Computed values

According to r2SCAN + harmonic transition-state theory, Si dangling bond back-bonded to two Si and one O near the HfSiO4/Si(001) interface (0.7 Å into the Si from interface 1, the upper (001) face of Si against HfSiO4, total charge -1, reaction: Si-H + H in a bond of the channel → bare Si + H2) (remark: one path at one site in one model; the bonds that change differ from those named; the H2 is bound to the site; the reactants have a lower arrangement; only H's modes are counted, with one too many at the saddle; no tunnelling; the same calculation in HSE06 missed its lab check) has a deuterium kinetic isotope effect (kH/kD) on the forward rate constant at 125 °C of 2.2 and a deuterium kinetic isotope effect (kH/kD) on the forward rate constant at 400 °C of 1.4. According to rev-vdW-DF2 with HSE06 band edges, interstitial Fe in rhombohedral Bi2Te3 (R-3m) (with the pure elements as reservoirs) (remark: a lower state may be missing; not checked against measurements) has a defect formation energy at mid-gap of 1.42 eV and a favoured charge state with the Fermi energy at the middle of the band gap of 2 e. According to harmonic transition-state theory on RPBE//rev-vdW-DF2, CH3OH* → CH3O* + H* on Mo(110) precovered with 7.1 CO/nm² (cell cross-section 1.12 nm^2) (remark: the barrier may be too high, as the path starts above the reactants' lowest state) has a log10(k1/s⁻¹), forward step, T = 200 °C of 9.5, a log10(k1/s⁻¹), forward step, T = 300 °C of 10.2, a log10(k1/s⁻¹), forward step, T = 400 °C of 10.7 and a common logarithm of the rate constant of the back reaction in s⁻¹ per site, at 300 °C and unit coverages of 2.5. According to HSE06, an O vacancy with added NH near the interface of Al2O3 on As-terminated In0.5Ga0.5As(001) (1.0 Å into amorphous Al2O3 from interface 1, the upper As-terminated In0.5Ga0.5As(001) face against Al2O3) (remark: one site in one model; includes a wider rearrangement of the stack; not checked against measurements) has a passivation energy with atoms taken from or released to N2 and H2 molecules, EF at mid-gap of In0.5Ga0.5As (negative exothermic) of -2.06 eV and a passivation reaction energy (negative if exothermic) from NH3, releasing H2 (Fermi level at mid-gap of In0.5Ga0.5As) of -0.94 eV. According to r²SCAN, an O atom (bonded to 4 Zn; 3.98 Å from the defect) at interstitial H (charge -1; as H on metal; nearest metals Zn at 1.6 Å, In at 2.2 Å, Zn at 2.4 Å, Zn at 3.1 Å and In at 3.3 Å) in amorphous oxide of In and Zn in the atomic ratio 1:2 (remark: such values missed their lab check; a learned potential made the glass; usually not the lowest form at this charge; the sign means little, as η is near 1) has a C_Q (e²qQ/h) of ¹⁷O of 1.88 MHz and an EFG asymmetry parameter η of 0.94. At the r2SCAN+rVV10 level, the reaction OH* + phenol → OPh* + H2O (surface group's replacement) on hydroxylated wurtzite ZnO(0001), with 5.6 bridging OH per nm² (1.08 nm² cell) (remark: the polar slab has an unscreened field; the product isn't quite the equation's) shows a length of the newly formed Zn-O bond in the product of 1.95 angstrom. At the r2SCAN+rVV10 level, one adsorbed Co atom on an Ta(100) substrate shows a shortest distance to an Ta atom at the most stable adsorption site of 2.53 angstrom, a perpendicular height over the clean surface's highest atom, in the most favorable site of 1.38 angstrom, a Bader charge at the lowest-energy site of -0.87 e and an absolute value of the Hirshfeld-projected spin moment on the adatom, most stable site of 1.38 μ_B. According to TASK, a near-interface V_As in a pseudomorphic Al0.25Ga0.75As/GaAs(001) heterostructure (distance into Al0.25Ga0.75As from interface 1: 5.0 Å, first coordination shell of 1 Al and 3 Ga) (remark: one site in one model; the defect moves or rebonds away from this site; includes a wider rearrangement of the stack; not converged with the cell's size; the same calculation in HSE06 missed its lab check) has an E(-1/-3) − EV, with EV of GaAs of 0.93 eV.